Simulation summary

DFT-PBE predicts that Al₂Ti₅C₃ (R3̄m) has a DOS near EF (about ±0.2 eV) of 0.305 states/eV per atom.
DFT-r2SCAN predicts that B2 PdAl (Pm3̄m) (-1.6% uniaxial strain along [110]) has a DOS near EF (about ±0.2 eV) of 0.296 states/eV per atom.
DFT-r2SCAN predicts that SiSn (P3m1) (+3% biaxial strain in the (0001) plane) has a DOS near EF (about ±0.2 eV) of 0.110 states/eV per atom.
DFT-PBE gives CuW (P4/mmm) a DOS near EF (about ±0.2 eV) of 0.800 states/eV per atom and an average vF of 4.863 10⁵ m/s.
DFT-PBEsol gives YTaCu2Si4 (P4mm) (+2.4% biaxial strain in the (110) plane, other dimensions held) a DOS near EF (about ±0.2 eV) of 0.283 states/eV per atom, an elastic strain energy of 16.32 meV per atom and an average of the two in-plane principal stresses (tension taken as positive) of 6.716 GPa.
PBEsol+SOC predicts that Pt2Si (I4/mmm) (-0.5% biaxial strain in the (001) plane) has a DOS near EF (about ±0.2 eV) of 0.245 states/eV per atom and an average vF of 10.04 10⁵ m/s.
LDA (VWN) gives a sheet of GeZrBi2Br2 (remark: doubtful) a DOS near EF (about ±0.2 eV) of 0.563 states/eV per atom.
DFT-PBEsol gives Rh6PtNi (P-6m2) (on the lattice of Co6PtNi) a DOS near EF (about ±0.2 eV) of 1.480 states/eV per atom.
DFT-r2SCAN predicts that SnAuCu₂ (Fm3̄m) has a DOS near EF (about ±0.2 eV) of 0.261 states/eV per atom and an average vF of 11.42 10⁵ m/s.
SCAN predicts that NbGaO₂Se₂ (Cmmm) (remark: doubtful) has a DOS near EF (about ±0.2 eV) of 0.075 states/eV per atom.
RPBE gives PdCoGe₂Si₂ (R3̄m) a DOS near EF (about ±0.2 eV) of 0.329 states/eV per atom.
DFT-PBE gives Au₇Pt (Fm3̄m) a DOS near EF (about ±0.2 eV) of 0.294 states/eV per atom.